DFT results

Task: estimate the r2SCAN meta-GGA result for RaLa3Sc4O11(OH) [Pm, no. 6].
Answer: zz component of the Ra electric-field-gradient tensor in its principal axis system -13.2 ×10²¹ V/m², quadrupole asymmetry parameter for radium 0.22, zz component of the H electric-field-gradient tensor in its principal axis system 3.79 ×10²¹ V/m², quadrupole asymmetry parameter for hydrogen 0.04, magnitude of CQ(H) 0.262 MHz and highest nuclear quadrupole resonance frequency of hydrogen 0.199 MHz

Task: estimate the r2SCAN+rVV10 result for Ba2SnS4 [Pna21, no. 33].
Answer: bulk/shear modulus ratio 2.35, longitudinal speed of sound 3.68 km s⁻¹, transverse wave speed cT 1.92 km s⁻¹, mean sound velocity vm 2.15 km s⁻¹, characteristic Debye temperature Θ 206 K and minimum lattice contribution to the thermal conductivity 0.44 W/m·K